{"compound": "GaAsS4", "space_group": "No. 82", "method": "r²SCAN", "heat of formation [eV/atom]": -0.36}